| compound | case | method | remark | average cation charge from Bader analysis in cation layer 7 [e] | average cation charge from Bader analysis in cation layer 8 [e] | average cation charge from Bader analysis in cation layer 9 [e] | average cation charge from Bader analysis in cation layer 10 [e] | average cation charge from Bader analysis in cation layer 11 [e] | average cation charge from Bader analysis in cation layer 12 [e] |
|---|---|---|---|---|---|---|---|---|---|
| shorted VN/BaTiO3/VN ferroelectric capacitor (tetragonal P4mm film, all layers (001)-oriented) | 16 cation planes thick, ending in TiO2 below and BaO above, rock-salt VN strained to fit the film, abrupt single-domain model, polarized away from the top interface, planes counted from the interface that the polarization points away from | r2SCAN+rVV10 | not checked against measurements | 1.56 | 2.28 | 1.56 | 2.28 | 1.56 | 2.28 |
| a shorted capacitor of tetragonal (P4mm) PbTiO3 (001) between Pt(001) electrodes | 17 cation planes thick, ending in PbO, fcc Pt strained to fit the film, abrupt single-domain model, with Ba in place of all the outermost cations at its top interface, polarized away from the top interface, planes counted from the interface that the polarization points away from | r2SCAN+rVV10 | not checked against measurements | 1.43 | 2.29 | 1.43 | 2.29 | 1.43 | 2.29 |